Calculated properties

Calculations on a defect pair of N incorporated on the O sublattice and Si incorporated on the In sublattice (NO–SiIn) in bixbyite diindium trioxide in Ia-3 (charge state +4, C1 symmetry) with RPBE at r²SCAN's lattice (remark: the defect has a further local mode, which wasn't calculated) yield an average distance between the defect Si atom and 3 neighboring O atoms of 1.642 Å and an average distance between the defect N atom and 2 neighboring O atoms of 1.474 Å.

Calculations on the reaction GaCl3(g) → GaCl2* + Cl* (dissociative adsorption) at the two atoms of one dimer (bare As and bare As) on adsorbate-free InAs(001)-β2(2×4) (dimer in the top layer, surface cell of 2.96 nm²) with transition-state theory on r²SCAN+rVV10 (remark: this method missed its lab check on barriers; a lower path may exist) yield a log10(rate/s⁻¹) per free site from the gas at 1 Torr, 550 °C of -0.4, a log10(rate/s⁻¹) per free site from the gas at 1 Torr, 700 °C of 0.0, a log k (base 10, s⁻¹) referenced to the adsorbed state, T = 400 °C of -2.0, a log k (base 10, s⁻¹) referenced to the adsorbed state, T = 550 °C of 0.8 and a log k (base 10, s⁻¹) referenced to the adsorbed state, T = 700 °C of 2.7.

Calculations on a Si dangling bond (backed by three Si, a centre of the Pb family) with added NH2 (charge 0; 0.1 Å into the amorphous SiO2 from the interface; nearest its centre are N at 0.2 Å, H at 1.1 Å and H at 1.1 Å) in a stack of atomistic model 3 of SiO2 on the (001) surface of silicon with PBEsol on HSE06 geometries (remark: atoms' shifts narrowly missed their lab check; one small model of the interface) yield a mean defect-induced chemical shift of the silicon 2p binding energy (initial state, 2 atoms at 4.0 Å from the defect centre) of 0.03 eV, an initial-state Si 2p binding energy shift due to the defect, for a single atom 4.2 Å from the defect centre of 0.03 eV, a mean defect-induced chemical shift of the oxygen 1s binding energy (initial state, 2 atoms at 4.3 Å from the defect centre) of 0.02 eV, an initial-state O 1s binding energy shift due to the defect, for a single atom 4.6 Å from the defect centre of 0.07 eV and an initial-state Si 2p binding energy shift due to the defect, for a single atom 4.6 Å from the defect centre of 0.09 eV.

With r²SCAN, we obtain for a defect pair of N incorporated on the O sublattice and Na incorporated on the Zn sublattice (NO–NaZn) in zinc monoxide (ZnO) (most stable configuration of each charge state) (remark: not checked against measurements) an algebraically smallest eigenvalue of P_ij, the elastic dipole tensor, in the +2 charge state with E_F at the valence-band edge (positive if the crystal expands) of 21.3 eV, an elastic dipole tensor, middle principal component, q = +2, E_F at VBM, positive if the defect expands the lattice of 22.7 eV and a largest elastic dipole eigenvalue at charge +2, Fermi energy at the valence-band maximum (positive if the lattice expands) of 26.8 eV.

Calculations on N on O's site in cubic La2O3 in Ia-3 with HSE (remark: not checked against measurements) yield a ZPL energy for electron capture by the 0 charge state of 2.74 eV, a relaxation energy E_rel (electron capture, initial charge 0) of 0.96 eV, an average phonon energy ⟨ħω⟩ for electron trapping at a defect of charge 0 of 45 meV, a lower limit of the Huang-Rhys parameter for electron capture at q = 0 of 21.5, a classical nonradiative multiphonon (NMP) barrier for electron capture in charge state 0 of 0.82 eV and a luminescence band maximum for radiative capture of an electron by the defect with charge 0 of 1.78 eV.

With HSE, we obtain for a defect pair of a B-site vacancy and interstitial H (V_B–H_i) in c-boron nitride (charge 0, spin 1, about C3v symmetry, nucleus: B with 4 N at 1.53 to 1.58 Å, 1.53 Å from the atom with the most spin, mean of 6 alike) (remark: in a test radical the isotropic part was over 25% off the all-electron value) a principal ¹¹B hyperfine coupling constant of smallest magnitude of -4.38 MHz, a middle ¹¹B hyperfine tensor eigenvalue (ordered by magnitude) of -8.20 MHz, a ¹¹B hyperfine tensor eigenvalue of largest magnitude of -8.96 MHz and a core-polarization correction to the ¹¹B Fermi-contact hyperfine coupling of 0.58 MHz.

Calculations on an O atom (bonded to 1 In and 3 Zn; 2.81 Å from the defect) at an O vacancy holding two H (charge +2; as one H on metal and a hydroxyl; the missing O was bonded to 1 In and 2 Zn; nearest metals Zn at 1.7 Å, In at 2.1 Å, Zn at 2.5 Å, In at 3.4 Å and In at 3.5 Å) in amorphous In-Zn oxide (In:Zn = 2:1) with LAK on r²SCAN geometries (remark: such values missed their lab check; a learned potential made the glass) yield a ¹⁷O QCC (C_Q) of 3.43 MHz.

With ωB97M-V/SMD//B3LYP-D4, we obtain for TS4 for the aqueous cleavage of the Si-N bond in the SiF3-NHSi(NH2)3 cluster model of silicon nitride by HF2⁻ (3 further explicit waters, etchant at 1 mol/L, associative path; at this point: Si-N breaks) a Si(central)–N(leaving) Wiberg index of 0.03, an intrinsic atomic orbital partial charge on the central silicon atom of 2.08 e and a charge of the departing N atom in the intrinsic atomic orbital basis of -1.03 e.